Calculations on rhombohedral Ta₂Nb₂WP₅ (space group R-3m, no. 166) with DFT (PBEsol) yield an enthalpy of formation of -0.41 eV atom⁻¹. With DFT (PBEsol), we obtain for Si2VMo2N5 (space group R3m) an enthalpy of formation of -0.60 eV atom⁻¹.